crystal  system  functional  remark  result
the gas-phase dissociative ionization e⁻ + BMe(AsH3) → B(AsH3)⁺ + CH3 + 2 e⁻  -  ωB97M-V//ωB97X-D3(BJ)  not checked against measurements; a ground state's spin is unsure  thermochemical onset at 0 K 10.51 eV
amorphous InGaZnO4 (cooled at 3 K/ps)  O atom (bonded to 2 In and 2 Ga at 1.92 to 2.25 Å), defect-free, quenched sample 1  r2SCAN with semicore states  such values missed their lab check; a learned potential made the glass  ¹⁷O QCC (C_Q) -1.63 MHz
monoclinic ZrO<sub>2</sub>  Zr-site Cr, overall spin moment 1 μB when the defect charge is +1, 2 μB when it is 0  HSE06  such values missed their lab check  photoluminescence linewidth at 0 K for recombination of a conduction-band electron with the defect in charge state +1 0.57 eV
H_i in a-In-Ga-Zn-O (In:Ga:Zn = 5:1:3)  independent structural model 6 with 168 atoms  r²SCAN  a learned potential made the glass; not checked against measurements; the RPA puts such levels lower in energy  charge transition level ε(+1/-1) below the CBM using the lowest-energy site of each charge state (-1 state restricted to the hydride) -1.29 eV